When the (100) surface plane of Li$_{2}$BaSiTe$_{4}$ (I$\bar{4}$2m) (15.0 Å thin film) is calculated with PET-MAD-S 1.6 (machine-learned potential), the surface energy is 0.3 J/m2.
We ran PET-MAD-S 1.6 (machine-learned potential) on the (001) surface plane of rock-salt GaTe (14.5 Å thin film) and found that its surface energy is 0.3 J/m2.
When the (010) surface plane of LaYPt$_{2}$ intermetallic (Amm2) (3.8 Å thin film) is calculated with HSE (remark: doubtful: it includes the strain energy of another functional's geometry), the surface energy is 1.1 J/m2.
We ran r2SCAN+rVV10 on the (11-20) surface of Mo3Ru2Ni (P-6m2) (4.1 Å film) and found that its surface energy is 3.0 J/m2.